DFT results

## InP(110) on a Cu2SiS3(010) substrate
r2SCAN+rVV10 results
work of separation: 0.648 J/m2
shortest interfacial contact distance: 2.18 Å
potential step due to the interface dipole: -0.496 eV

## Fm-3m TiN(100) on P4/mbm Ta3B2(100)
r2SCAN+rVV10 results
work of separation: 2.76 J/m2
shortest interfacial contact distance: 2.17 Å
contact potential difference: -0.735 eV

## FeNi(100) on an AgInSe2(110) substrate
r2SCAN+rVV10 results
remark: this method failed a lab check: work of separation
work of separation: 2.15 J/m2

## Ir(111) on SrO(001) (rock salt structure)
r2SCAN+rVV10 results
remark: this method failed a lab check: a work of adhesion's change between two substrates
work of separation: 1.03 J/m2
work of adhesion Wad (at most 2γ_metal): 1.03 J/m2
Young–Dupré contact angle: 130 °

## CsCl(110) on an AgCuS(010) substrate
r2SCAN+rVV10 results
work of separation: 0.150 J/m2
shortest interfacial contact distance: 3.34 Å
potential step due to the interface dipole: -0.571 eV

## SrTiO3(110) on a GdScO3(100) substrate
r2SCAN+rVV10 results
work of separation: 2.94 J/m2
shortest interfacial contact distance: 1.97 Å
potential step due to the interface dipole: 0.288 eV

## Fm-3m NdS(100) on Cmcm BaZnOS(110), fit 2
r2SCAN+rVV10 results
remark: this method failed a lab check: work of separation
work of separation: 1.31 J/m2

## LiC(011) on a RbBr(100) substrate, fit 2
r2SCAN+rVV10 results
work of separation: 0.251 J/m2
shortest interfacial contact distance: 2.66 Å
potential step due to the interface dipole: 0.327 eV